AM05 gives NbAl4 (R-3m) an average volume per atom of 17 Å³ per atom.
HSE06 gives WCuAl (P4/nmm) an average volume per atom of 14 Å³ per atom.